* solid W(dmamp)2(NtBu)2, molecular crystal, space group P-1, 2 formula units per primitive cell: r2SCAN+rVV10//rev-vdW-DF2 (remark: the same calculation in rev-vdW-DF2 missed its lab check on differences between like compounds; melting and decomposition are ignored) log10(p_vap/Pa) at 25 °C -4.9, log10(p_vap/Pa) at 100 °C -0.3, log10(p_vap/Pa) at 150 °C 1.9, log10(p_vap/Pa) at 200 °C 3.6, T_subl at p_sat = 1 Torr 430 K
* solid C12H28O4Si (SMILES CC(C)O[Si](OC(C)C)(OC(C)C)OC(C)C), molecular crystal, space group I41/a, 2 formula units per primitive cell: rev-vdW-DF2 (remark: this method missed its lab check on differences between like compounds; melting and decomposition are ignored; this functional's sublimation energies depend on the pseudopotentials) log10(p_vap/Pa) at 0 °C -0.8, log10(p_vap/Pa) at 25 °C 0.9, log10(p_vap/Pa) at 50 °C 2.3, log10(p_vap/Pa) at 100 °C 4.5, T_subl at p_sat = 1 Torr 320 K
* solid C12H27B (SMILES CC(C)(C)B(C(C)(C)C)C(C)(C)C), molecular crystal, space group P63: r2SCAN-D4//rev-vdW-DF2 (remark: the same calculation in rev-vdW-DF2 missed its lab check on differences between like compounds; melting and decomposition are ignored) log10(p_vap/Pa) at 0 °C 2.3, log10(p_vap/Pa) at 25 °C 3.3, log10(p_vap/Pa) at 50 °C 4.2, log10(p_vap/Pa) at 100 °C 5.5, T_subl at p_sat = 1 Torr 270 K
* solid C8H18Cl4Si2 (SMILES CC(C)(C)[Si](Cl)(Cl)[Si](Cl)(Cl)C(C)(C)C), molecular crystal, space group P-1, 1 formula unit per primitive cell: PBE0-D4//rev-vdW-DF2 (remark: the same calculation in rev-vdW-DF2 missed its lab check on differences between like compounds; melting and decomposition are ignored) log10(p_vap/Pa) at 25 °C 2.0, log10(p_vap/Pa) at 50 °C 3.1, log10(p_vap/Pa) at 100 °C 4.8, log10(p_vap/Pa) at 150 °C 6.1, T_subl at p_sat = 1 Torr 300 K
* solid In2(C2H6NO)2(Me)4 (C2H6NO has SMILES CN(C)[O-]), molecular crystal, space group P21/c, 2 formula units per primitive cell, hypothetical packing copied from the Ga analogue: r2SCAN+rVV10//rev-vdW-DF2 (remark: the same calculation in rev-vdW-DF2 missed its lab check on differences between like compounds; melting and decomposition are ignored; the real compound may be bridged, and far less volatile) log10(p_vap/Pa) at 25 °C -2.1, log10(p_vap/Pa) at 75 °C 0.7, log10(p_vap/Pa) at 125 °C 2.7, T_subl at p_sat = 1 Torr 382 K
* Sc(acac)3 in the solid state, molecular crystal, space group Pbca, 8 formula units per primitive cell, hypothetical packing copied from the V analogue: rev-vdW-DF2 (remark: this method missed its lab check on differences between like compounds; melting and decomposition are ignored; this method overstates metal-organics' vapor pressures, on average over tenfold; a very soft mode may overstate the entropy and pressure; this functional's sublimation energies depend on the pseudopotentials) log10(p_vap/Pa) at 25 °C -3.8, log10(p_vap/Pa) at 75 °C -0.4, log10(p_vap/Pa) at 125 °C 2.1, log10(p_vap/Pa) at 175 °C 4.1, T_subl at p_sat = 1 Torr 398 K
* solid Ga(MeCN)Cl3, molecular crystal, space group P21/c: rev-vdW-DF2 (remark: this method missed its lab check on differences between like compounds; melting and decomposition are ignored; this method overstates metal-organics' vapor pressures, on average over tenfold; this functional's sublimation energies depend on the pseudopotentials) log10(p_vap/Pa) at 25 °C -3.8, log10(p_vap/Pa) at 125 °C 0.9, log10(p_vap/Pa) at 175 °C 2.5, log10(p_vap/Pa) at 225 °C 3.7, T_subl at p_sat = 1 Torr 436 K
* Mo₂O₂Cl₈ in solid form, molecular crystal, space group P-1, 1 formula unit per primitive cell: r2SCAN+rVV10//rev-vdW-DF2 (remark: the same calculation in rev-vdW-DF2 missed its lab check on differences between like compounds; melting and decomposition are ignored) log10(p_vap/Pa) at -25 °C -0.9, log10(p_vap/Pa) at 25 °C 1.7, log10(p_vap/Pa) at 75 °C 3.6, T_subl at p_sat = 1 Torr 308 K
* solid Cu2(C10H19N2)2 (C10H19N2 has SMILES CC(C)(C)N=C1CCC(C)(C)[N-]1), molecular crystal, space group P21/c, 2 formula units per primitive cell: r2SCAN-D4//rev-vdW-DF2 (remark: the same calculation in rev-vdW-DF2 missed its lab check on differences between like compounds; melting and decomposition are ignored; this method overstates metal-organics' vapor pressures, on average over tenfold; a very soft mode may overstate the entropy and pressure) log10(p_vap/Pa) at 25 °C -6.9, log10(p_vap/Pa) at 200 °C 2.1, log10(p_vap/Pa) at 250 °C 3.6, log10(p_vap/Pa) at 300 °C 4.7, T_subl at p_sat = 1 Torr 473 K
* solid Zr(C7H7)(C5H4Me) (C7H7 has SMILES C1=CC=C[CH-]C=C1), molecular crystal, space group P21/c, 4 formula units per primitive cell: rev-vdW-DF2 (remark: this method missed its lab check on differences between like compounds; melting and decomposition are ignored; this method overstates metal-organics' vapor pressures, on average over tenfold; a very soft mode may overstate the entropy and pressure; this functional's sublimation energies depend on the pseudopotentials) log10(p_vap/Pa) at 25 °C -1.9, log10(p_vap/Pa) at 75 °C 0.7, log10(p_vap/Pa) at 125 °C 2.5, log10(p_vap/Pa) at 175 °C 4.0, T_subl at p_sat = 1 Torr 386 K
* solid WOCl4, chain structure, space group I4, 1 formula unit per primitive cell: r2SCAN-D4//rev-vdW-DF2 (remark: the same calculation in rev-vdW-DF2 missed its lab check on differences between like compounds; melting and decomposition are ignored) log10(p_vap/Pa) at 25 °C -0.8, log10(p_vap/Pa) at 75 °C 1.6, log10(p_vap/Pa) at 125 °C 3.3, log10(p_vap/Pa) at 175 °C 4.6, T_subl at p_sat = 1 Torr 363 K
* solid Rh(hfac)(C2H4)2, molecular crystal, space group Pnma, 4 formula units per primitive cell: r2SCAN+rVV10//rev-vdW-DF2 (remark: the same calculation in rev-vdW-DF2 missed its lab check on differences between like compounds; melting and decomposition are ignored) log10(p_vap/Pa) at -25 °C -4.9, log10(p_vap/Pa) at 25 °C -1.3, log10(p_vap/Pa) at 75 °C 1.3, T_subl at p_sat = 1 Torr 369 K